Q: What does PET-MAD, on structures that it relaxed and DFT didn't give for the (11-2) facet of monoclinic In3 Rh7 [C2/m] (remark: on (11−2), next to Rh)?
A: The dissociative adsorption barrier of gas-phase CH4 (MLIP, on MLIP-relaxed structures) is 0.40 eV, the dissociation barrier of adsorbed CH4 (MLIP, on MLIP-relaxed structures) is 0.52 eV, the transition-state energy for CH4 dissociation (MLIP energies and geometries) is 0.40 eV and the MLIP energy of adjacent coadsorbed CH4 fragments (MLIP-relaxed structures) is -0.05 eV.